layered hexagonal Al0.75Sc0.25N doped with 2.08 cat% B, held flat, stress-free, one quasi-random Al35Sc12BN48 cell by r²SCAN (remark: not checked against measurements) → energy relative to the wurtzite phase 127.2 meV per formula unit
layered hexagonal Al0.83Sc0.17N doped with 8.33 cat% Y, held flat, stress-free, one quasi-random Al36Sc8Y4N48 cell by r2SCAN+rVV10 (remark: not checked against measurements) → energy relative to the wurtzite phase 152.8 meV per formula unit
zinc-blende-type AlN alloyed with Ca and Zr at cation fractions of 4.17% and 4.17%, respectively, stress-free, one quasi-random Al44Ca2Zr2N48 cell by LDA (remark: not checked against measurements) → energy relative to the wurtzite phase 69.2 meV per formula unit
zinc blende AlN with B on 25% of the cation sites, stress-free, one quasi-random Al36B12N48 cell by LDA (remark: not checked against measurements) → energy relative to the wurtzite phase 64.6 meV per formula unit
zinc-blende-type Al0.67Sc0.33N alloyed with Mg and Hf at cation fractions of 2.08% and 2.08%, respectively, stress-free, one quasi-random Al30Sc16HfMgN48 cell by r²SCAN (remark: not checked against measurements) → energy relative to the wurtzite phase 115.7 meV per formula unit
layered hexagonal (held flat) GaN with compensating vacancies on 2.08% of the cation sites and compensating vacancies on 2.08% of the N sites, stress-free, Ga47N47 cell by r²SCAN (remark: not checked against measurements) → energy relative to the wurtzite phase 424.2 meV per formula unit
(Zn, Mo) co-doped layered hexagonal AlN with 6.25% Zn and 2.08% Mo on the cation sites, layers held flat, stress-free, one quasi-random Al44Zn3MoN48 cell by r2SCAN+rVV10 (remark: not checked against measurements) → energy relative to the wurtzite phase 205.6 meV per formula unit
layered hexagonal Ga0.75Sc0.25N doped with 16.7 cat% In, held flat, stress-free, one quasi-random Ga28Sc12In8N48 cell by HSE06 on r2SCAN+rVV10 geometries (remark: not checked against measurements) → energy relative to the wurtzite phase 255.3 meV per formula unit